First-principles data

crystal & space group & theory & remark & net moment [μB/atom] \\
\hline
rhombohedral GeSb$_2$S$_4$ & R3m & r2SCAN+rVV10 & - & 0.00 \\
orthorhombic Cd$_2$PtCa & Pnma & r²SCAN & - & 0.00 \\
orthorhombic AlTl$_2$Ca$_7$O$_2$ & Amm2 & vdW-DF-cx & - & 0.00 \\
tetragonal CrNa$_2$RbO$_4$ & I-42m & r2SCAN+U & - & 0.00 \\
Ga5As3Se3 & Pmm2 & r²SCAN & - & 0.00 \\
Ti2GeN & P63/mmc & r²SCAN & - & 0.00 \\
monoclinic CdCu$_2$SiTeS$_3$ & Cm & r2SCAN+rVV10 & - & 0.00 \\
MgCdZn2O4 & Pc & HSE06 & - & 0.00 \\
orthorhombic NiLaGe$_2$ & Cmcm & r²SCAN & - & 0.00 \\
orthorhombic Al$_4$GaSb$_5$ & Imm2 & HSE06 & - & 0.00 \\
hexagonal tantalum disulfide & P-6m2 & r2SCAN+rVV10 & the magnetic order is undecided & 0.22 \\
K2SnTe2 & Cmc21 & r2SCAN+rVV10 & - & 0.00 \\